Crystal & Space group & Case & Theory & Result \\
\hline
orthorhombic CaZrO$_{3}$ & - & - & DD-r²SCANH & theoretical minimum direct band gap 6.483 eV \\
rhombohedral Ag1 F6 Mn1 & R-3, rhombohedral & on the lattice of ReAgF6 & DFT-PBEsol & average DOS within approximately ±0.2 eV of the Fermi level 0.758 states/eV per atom; electron spin polarization in an energy window around E$_{F}$ 97.41 %; largest on-site spin moment 2.405 μB \\
monoclinic Ag$_{2}$Te$_{2}$Se & C2/m, monoclinic & - & HSE03 & theoretical bandgap 0.0 eV \\
NbPd & P2/m & - & DFT-PBEsol & E$_{form}$ -0.3 eV per atom \\